Crystal & Space group & Functional & N(E) within ~0.2 eV of EF [states/eV per atom] \\
\hline
rhombohedral Mg2Sc2Pt3 & R-3m & r²SCAN+SOC & 0.488 \\